DFT results

r2SCAN on HSE06 geometries run on monoclinic HfO2 (space group P21/c), Ag on Hf's site, charge +2, spin 1/2, about C1 symmetry finished: integrated spin density summed over all Ag sites = 0.00 electrons, integrated spin density summed over all Hf sites = -0.03 electrons, integrated spin density summed over all O sites = 1.03 electrons
DD-PBE0 on HSE06 geometries run on diamond (carbon), substitutional silver dopant (AgC), q = -1, S = 1, approx. C3v finished: integrated spin density summed over all Ag sites = 0.40 electrons, integrated spin density summed over all C sites = 1.60 electrons
HSE06 run on β-gallium oxide (space group C2/m), silver substitutional on gallium (AgGa), charge 0, spin 1, on the Ga site with 6 O at a mean 2.00 Å, about Cs symmetry finished: integrated spin density summed over all Ag sites = 0.85 electrons, integrated spin density summed over all Ga sites = 0.00 electrons, integrated spin density summed over all O sites = 1.15 electrons
r2SCAN on HSE06 geometries run on antiferrodistortive strontium titanate, silver substitutional on titanium (AgTi), spin-1/2 center with charge -2 and approximate inversion symmetry (C_i) (remark: some of the distortion may be the host's own) finished: integrated spin density summed over all Ag sites = 0.50 electrons, integrated spin density summed over all O sites = 0.45 electrons, integrated spin density summed over all Sr sites = -0.01 electrons, integrated spin density summed over all Ti sites = 0.07 electrons